Computed values

O2 adsorption on clean Ia-3 Y2O3(111), 0.52 intact molecules per nm² | r2SCAN+rVV10 | shortest adsorbate–surface O–Y distance: 2.71 Å | largest Δd(O-O) on adsorption: 0.021 Å